Computed values

| formula | space group | method | result |
|---|---|---|---|
| KCaFe$_4$As$_4$ | No. 123 | r2SCAN | B$_0$ 47 GPa |
| KPbBiCl$_6$ | No. 216 | r²SCAN+rVV10 | magnetization M 0.00 μB/atom |